We ran HSE on rock-salt InN (space group Fm-3m) and found that its net magnetization is 0.0 Bohr magnetons per atom.
We ran r2SCANh on K3In2Te4 (space group Pnnm) and found that its net magnetization is 0.0 Bohr magnetons per atom.
When In24RuAs7Te24 (space group No. 8) is calculated with r2SCAN+rVV10, the net magnetization is 0.0 Bohr magnetons per atom.
When Y5CuS4 (space group No. 12) is calculated with r²SCAN, the net magnetization is 0.0 Bohr magnetons per atom.
When A15 triniobium aluminide (space group No. 223) is calculated with r2SCAN+rVV10, the net magnetization is 0.0 Bohr magnetons per atom.
When scheelite-type calcium selenate is calculated with r²SCAN, the net magnetization is 0.0 Bohr magnetons per atom.
When Sc3AlN2 (space group No. 194) is calculated with r2SCAN+rVV10, the net magnetization is 0.0 Bohr magnetons per atom.
When V5GeSi2 (space group No. 140) is calculated with GGA-PBEsol, the net magnetization is 0.0 Bohr magnetons per atom.
We ran r²SCAN on BaHf4N6 (space group P21/m) and found that its net magnetization is 0.0 Bohr magnetons per atom.
We ran r²SCAN on Nb5Al2C3 (space group R-3m) and found that its net magnetization is 0.0 Bohr magnetons per atom.
We ran r²SCAN on Li2BeCl4 (space group No. 62) and found that its net magnetization is 0.0 Bohr magnetons per atom.
We ran PBE0 on sodium hydrogen cyanamide (NaCN2H) (space group No. 57) and found that its net magnetization is 0.0 Bohr magnetons per atom.
When YMg32Rh31Si32 (space group No. 8) is calculated with GGA-PBEsol, the net magnetization is 0.0 Bohr magnetons per atom.
We ran r²SCAN on RaRuO3 (space group No. 221) and found that its net magnetization is 0.5 Bohr magnetons per atom.
We ran r²SCAN on Cu4Ag3 (space group No. 139) and found that its net magnetization is 0.0 Bohr magnetons per atom.
When Ni16ZrTi7O32 (space group No. 215) is calculated with HSE (remark: the magnetic order is undecided), the net magnetization is 0.6 Bohr magnetons per atom.
When Cu2Al3 (space group No. 164) is calculated with r²SCAN, the net magnetization is 0.0 Bohr magnetons per atom.
We ran r²SCAN on Pt5ZnP (space group P4/mmm) and found that its net magnetization is 0.0 Bohr magnetons per atom.
When Mg2In6Sn (space group No. 2) is calculated with r2SCAN+rVV10, the net magnetization is 0.0 Bohr magnetons per atom.
When Rb2Ag2ZrSe4 (space group No. 21) is calculated with r2SCAN+rVV10, the net magnetization is 0.0 Bohr magnetons per atom.
When CaNiIn2 (space group Cmcm) is calculated with r²SCAN, the net magnetization is 0.0 Bohr magnetons per atom.
When Ti5Sn2 (space group No. 12) is calculated with r²SCAN, the net magnetization is 0.0 Bohr magnetons per atom.
When Au8Sn3 (space group P-1) is calculated with r²SCAN, the net magnetization is 0.0 Bohr magnetons per atom.
When SrCu2Ga3 (space group No. 191) is calculated with r2SCAN+rVV10, the net magnetization is 0.0 Bohr magnetons per atom.
When YPt2Zn9 (space group I41/amd) is calculated with r²SCAN, the net magnetization is 0.0 Bohr magnetons per atom.
When YHf3Ir2 (space group No. 26) is calculated with r²SCAN, the net magnetization is 0.0 Bohr magnetons per atom.
We ran r²SCAN on KTeS3 (space group No. 2) and found that its net magnetization is 0.0 Bohr magnetons per atom.
When Al4SbAs3 (space group No. 215) is calculated with HSEsol, the net magnetization is 0.0 Bohr magnetons per atom.
We ran r2SCAN+rVV10 on HfGeTe3 (space group No. 62) and found that its net magnetization is 0.0 Bohr magnetons per atom.
We ran r²SCAN on Pd2Ge (space group No. 139) and found that its net magnetization is 0.0 Bohr magnetons per atom.
We ran r²SCAN on BaIr2Ga2 (space group No. 70) and found that its net magnetization is 0.0 Bohr magnetons per atom.
We ran r²SCAN on ZnAl2SnN4 (space group No. 121) and found that its net magnetization is 0.0 Bohr magnetons per atom.